Simulation summary

a-Al2O3 (7.2 OH/nm²), reaction O-[C8H11O2Si]* + MoO2Cl2 → O-MoOCl2(O[C8H11O2Si])* at a full inhibitor layer of trimethoxy(phenyl)silane (bound by SiPh(OMe)3 + H* → SiC8H11O2* + CH4O; 1.8 per nm²), 1.11 nm² cell; rev-vdW-DF2//r2SCAN+rVV10 (remark: not checked against measurements; a higher saddle may lie on the way; an unconfirmed saddle; one patch of a glass that a learned potential made; the slab has a lower form); ETS − E(separated reactants): -0.29 eV; ETS − EIS, with the adsorbed state as initial state (IS): 0.24 eV
amorphous HfO2 with 6.7 OH per nm², reaction [C7H5O2]* + HfCl4 → Cl* + [C7H5O2]HfCl3* at a full inhibitor layer of benzoic acid (bound by PhCOOH + OH* → C7H5O2* + H2O; 5.0 per nm²), 1.19 nm² cell, gas at 10 Pa; transition-state theory on HSE06-D3(BJ)//r2SCAN+rVV10 (remark: not checked against measurements; from a constrained structure, not a true saddle; one patch of a glass that a learned potential made; with estimated vibrations); Arrhenius Ea of the reaction from the adsorbed state at 250 °C: 3.54 eV; log10 k_fwd (k_fwd in s⁻¹, adsorbed reactant) at 250 °C: -22.7; log10 of the reactive uptake coefficient at 250 °C: -35.1
OH-terminated 4H-SiC(0001) (one OH per surface Si atom), reaction O-H* + Hf(NEtMe)4 → O-Hf(NEtMe)3* + HNEtMe (Hf(NEtMe)4 = tetrakis(ethylmethylamido)hafnium), 1.80 nm² cell; rev-vdW-DF2//r2SCAN+rVV10 (remark: not checked against measurements; on the hexagonally stacked one of this polytype's two terraces); overall reaction energy, separated reactants to separated products: -1.23 eV; reaction energy including product desorption, relative to the separated reactants, with the surface annealed: -1.63 eV
pristine W(110), reaction [C4H9S]* + HfCl4 → Cl* + [C4H9S]HfCl3 at a full inhibitor layer of butanethiol (bound by BuSH → C4H9S* + ½ H2; 6.1 per nm²), 1.48 nm² cell, gas at 10 Pa; transition-state theory on rev-vdW-DF2//r2SCAN+rVV10 (remark: not checked against measurements; from a constrained structure, not a true saddle; the top may be a constrained point on the way into the layer; with estimated vibrations); log10 k_fwd (k_fwd in s⁻¹, adsorbed reactant) at 250 °C: -29.0
a-SiO2 (4.1 OH/nm²), H2O adsorbed on a full inhibitor layer of butanoic acid (bound by nPrCOOH + OH* → C4H7O2* + H2O; 3.4 per nm²), 1.45 nm² cell, gas at 10 Pa; transition-state theory on rev-vdW-DF2//r2SCAN+rVV10 (remark: r2SCAN+rVV10 missed its lab check on layers' densities and losses; one patch of a glass that a learned potential made; the slab has a lower form); common logarithm of the fraction of sites occupied by the intact molecule at equilibrium at 250 °C, disregarding reactions: -7.9
pristine Ru(0001), reaction RuO4 → RuO4* (between the inhibitors) at a full inhibitor layer of butanoic acid (bound by nPrCOOH → C4H7O2* + ½ H2; 6.3 per nm²), 1.57 nm² cell; r2SCAN+rVV10 (remark: not checked against measurements; the inhibitors move aside, over an unknown barrier; the top may be a constrained point on the way into the layer); ETS − E(separated reactants): 1.70 eV
hydroxylated hexagonal La2O3(0001) (10.0 OH/nm²), reaction O-H* + HfCl4 → O-HfCl3* + HCl at a full inhibitor layer of butanethiol (bound by BuSH + OH* → C4H9S* + H2O; 5.8 per nm²), 1.20 nm² cell, gas at 10 Pa; transition-state theory on r2SCAN+rVV10 (remark: not checked against measurements; a higher saddle may lie on the way; from a constrained structure, not a true saddle; other bonds change too; the slab has a lower form; the surface has many forms, and lower ones may exist; with estimated vibrations); log₁₀ of the net reaction rate per surface site (s⁻¹) at 150 °C, side reactions ignored: -20.5; log₁₀ of the net reaction rate per surface site (s⁻¹) at 250 °C, side reactions ignored: -16.7; log₁₀ of the net reaction rate per surface site (s⁻¹) at 350 °C, side reactions ignored: -14.0
pristine C54-TiSi2(001), reaction C4H7O* → C3H7* + CO* at a full inhibitor layer of butanal (bound by butanal → C4H7O* + H*; 3.8 per nm²), 1.57 nm² cell; transition-state theory on optB88-vdW//r2SCAN+rVV10 (remark: r2SCAN+rVV10 missed its lab check on layers' densities and losses; the products may lie far above their lowest places; the slab has a lower form; with estimated vibrations); log kb (base 10, backward reaction, s⁻¹) at 250 °C: 10.4